First-principles data

orthorhombic barium diiodide (001) surface (Pnma), 10.8 Å slab by rSCAN → calculated band gap 4.5 eV
WC-type niobium(III) nitride (11-20) surface, 8.8 Å slab by PBE → electron work function 3.6 eV [experiment: NbN (phase not stated): work function = 3.92 eV]